Calculated properties

r2SCAN predicts that Mo migration along the Σ5 (310)[001] symmetric tilt grain boundary in fcc Rh (remark: this method missed its lab check) has a migration barrier of the Mo interstitial or interstitialcy (along [001]) of 0.42 eV and a migration barrier of the Mo interstitial or interstitialcy (along [1-30]) of 0.64 eV.